First-principles data

clean (0001) facet of Ru, reaction RuCp2 → C10H9Ru* + H* (by C-H scission; RuCp2 = bis(cyclopentadienyl)ruthenium) at a full inhibitor layer of ethanol (bound by EtOH → C2H5O* + ½ H2; 5.7 per nm²), 1.57 nm² cell, gas at 10 Pa by transition-state theory on rev-vdW-DF2//r2SCAN+rVV10 (remark: not checked against measurements; an unconfirmed saddle; the inhibitors move aside, over an unknown barrier; with estimated vibrations) -> log k_b (base 10, backward reaction, s⁻¹) at 250 °C 8.0, log10 of the reaction probability per surface collision at 250 °C -12.0
unpassivated a-Al2O3 slab without adsorbates, reaction Ru(EtCp)2 → Ru(EtCp)* + EtCp* (Ru(EtCp)2 = bis(ethylcyclopentadienyl)ruthenium), 1.11 nm² cell, gas at 10 Pa by transition-state theory on optB88-vdW//r2SCAN+rVV10 (remark: r2SCAN+rVV10 missed its lab check on sticking probabilities; one patch of a glass that a learned potential made; the saddle covers only part of the step) -> log k_b (base 10, backward reaction, s⁻¹) at 250 °C 8.7
bare TiN(100) surface, reaction MoO2Cl2 → MoO2Cl* + Cl* at a full inhibitor layer of ethanethiol (bound by EtSH → C2H5S* + ½ H2; 5.0 per nm²), less one molecule per cell,, 1.78 nm² cell, gas at 10 Pa by transition-state theory on r2SCAN+rVV10 (remark: not checked against measurements; from a constrained structure, not a true saddle; its electronic state is in doubt; other bonds change too; the inhibitors move aside, over an unknown barrier; with estimated vibrations) -> log k_b (base 10, backward reaction, s⁻¹) at 400 °C 7.1
clean (110) facet of Mo, reaction MoCl5 → MoCl5* (between the inhibitors) at a full inhibitor layer of 1-octanethiol (bound by OctSH → C8H17S* + ½ H2; 5.9 per nm²), less one molecule per cell,, 1.54 nm² cell, gas at 10 Pa by transition-state theory on optB88-vdW//r2SCAN+rVV10 (remark: not checked against measurements; each molecule is taken to wait as the bound ion; from a constrained structure, not a true saddle; its electronic state is in doubt; the inhibitors move aside, over an unknown barrier; the reference layer relaxed to a lower form; the top may be a constrained point on the way into the layer; with estimated vibrations) -> log k_b (base 10, backward reaction, s⁻¹) at 400 °C -14.2
clean (111) facet of Cu, reaction Hf(NMe2)4 → C8H23HfN4* + H* (by C-H scission; Hf(NMe2)4 = tetrakis(dimethylamido)hafnium) at a full inhibitor layer of pivalic acid (bound by tBuCOOH → C5H9O2* + ½ H2; 3.4 per nm²), less one molecule per cell,, 1.48 nm² cell, gas at 10 Pa by transition-state theory on optB88-vdW//r2SCAN+rVV10 (remark: not checked against measurements; no path to this product was searched; the inhibitors move aside, over an unknown barrier; with estimated vibrations) -> log k_b (base 10, backward reaction, s⁻¹) at 250 °C 7.7
amorphous HfO2 with 6.7 OH per nm², reaction [C4H9O3P]H* + Hf(OtBu)4 → [C4H9O3P]Hf(OtBu)3* + tBuOH (Hf(OtBu)4 = tetrakis(tert-butoxo)hafnium) at a full inhibitor layer of butylphosphonic acid (bound by BuPO3H2 + OH* → PC4H10O3* + H2O; 3.3 per nm²), less one molecule per cell,, 1.19 nm² cell, gas at 10 Pa by transition-state theory on rev-vdW-DF2//r2SCAN+rVV10 (remark: not checked against measurements; one patch of a glass that a learned potential made; other bonds change too; with estimated vibrations) -> log k_b (base 10, backward reaction, s⁻¹) at 250 °C 7.8
hydroxylated monoclinic ZrO2(-111) facet bearing 4.5 bridging OH groups per square nanometer, reaction O-H* + SiMe3(NMe2) → O-SiMe3* + HNMe2 (SiMe3(NMe2) = (dimethylamino)trimethylsilane), 1.33 nm² cell, gas at 10 Pa by transition-state theory on ωB97M-V//r2SCAN+rVV10 (remark: r2SCAN+rVV10 missed its lab check on sticking probabilities) -> log k_b (base 10, backward reaction, s⁻¹) at 250 °C -1.5, log10 of the reaction probability per surface collision at 250 °C -5.1
clean (110) facet of W, reaction HfCp(NMe2)3 → C11H22HfN3* + H* (by C-H scission; HfCp(NMe2)3 = (cyclopentadienyl)tris(dimethylamido)hafnium) at a full inhibitor layer of butyl(dimethylamino)dimethylsilane (bound by SiMe2(nBu)(NMe2) → SiC8H20N* + ½ H2; 2.0 per nm²), 1.48 nm² cell, gas at 10 Pa by transition-state theory on r2SCAN+rVV10 (remark: not checked against measurements; a product has no bond to the surface, and might desorb; with estimated vibrations) -> log k_b (base 10, backward reaction, s⁻¹) at 250 °C 5.7
methylated amorphous SiO2 with 2.8 Si-CH3/nm² and 1.4 OH/nm² (model of SiOCH), reaction O-H* + IMe → O* and (IMe·H)* (IMe = 1,3-dimethylimidazol-2-ylidene), 1.45 nm² cell, gas at 10 Pa by transition-state theory on optB88-vdW//r2SCAN+rVV10 (remark: r2SCAN+rVV10 missed its lab check on sticking probabilities; one patch of a glass that a learned potential made; the slab may have a lower form) -> log k_b (base 10, backward reaction, s⁻¹) at 250 °C 12.2, log10 of the one-way (forward) rate per site in s⁻¹ at 250 °C, with no reverse reaction 4.4
NH2/NH-terminated amorphous Si3N4 (4.3 NH2/nm², 4.3 NH/nm²), reaction N-H* + MoO2Br2 → N-MoO2Br* + HBr at a full inhibitor layer of acetylacetone (enol) (bound by Hacac + NH2* → C5H7O2* + NH3; 3.4 per nm²), 1.16 nm² cell, gas at 10 Pa by transition-state theory on r2SCAN+rVV10 (remark: not checked against measurements; a higher saddle may lie on the way; an unconfirmed saddle; its edge-sharing tetrahedra may be unusually reactive; one patch of a glass that a learned potential made; other bonds change too; the slab has a lower form; with estimated vibrations) -> log k_b (base 10, backward reaction, s⁻¹) at 400 °C 4.0